Simulation summary

Formula  Space group  System  Functional  Result
rhombohedral KVS2  R3m  -  PET-OMat-S (machine-learned potential)  lowest zone-centre optic mode frequency (negative when imaginary) 106.9 cm-1
cubic HfFe4Co  F-43m  -  DFT (PBEsol)  lowest zone-centre optic mode frequency (negative when imaginary) 115.2 cm-1
rhombohedral Mg3ZnSe2Te2  R3m  -  DFT (PBEsol)  lowest zone-centre optic mode frequency (negative when imaginary) 35.49 cm-1
AgHf2N3  P-3m1  -  PET-OMAD-S+D3(BJ) (machine-learned potential)  lowest zone-centre optic mode frequency (negative when imaginary) -69.82 cm-1
rhombohedral Ga4Al3PAs6  R3m  -  SevenNet-0 (machine-learned potential)  lowest zone-centre optic mode frequency (negative when imaginary) 34.12 cm-1
orthorhombic Pt5Ni7  C222  -  MEAM (force field)  lowest zone-centre optic mode frequency (negative when imaginary) 68.13 cm-1
monoclinic Ta2ReS6  Cm  -  rVV10  lowest zone-centre optic mode frequency (negative when imaginary) 115.6 cm-1
orthorhombic Sb2SeO6  Ccce  -  MACE-MPA-0 (machine-learned potential)  lowest zone-centre optic mode frequency (negative when imaginary) -137.9 cm-1
monoclinic Na5NpO6  C2/m  +2.25% biaxial strain in the (100) plane  DFT (PBEsol)  lowest zone-centre optic mode frequency (negative when imaginary) 46.49 cm-1; mean electronic dielectric constant ε∞ 3.366; long-wavelength refractive index n∞ averaged over polarisation directions 1.835
MgZnO2  I-42d  -  DFT (PBEsol)  lowest zone-centre optic mode frequency (negative when imaginary) 148.4 cm-1; mean electronic dielectric constant ε∞ 3.764; long-wavelength refractive index n∞ averaged over polarisation directions 1.940
ScRuNiGe2  I-4m2  -  SevenNet-0 (machine-learned potential)  lowest zone-centre optic mode frequency (negative when imaginary) 59.97 cm-1
hexagonal TaCrGe  P-62m  -  PET-OMat-S (machine-learned potential)  lowest zone-centre optic mode frequency (negative when imaginary) 90.53 cm-1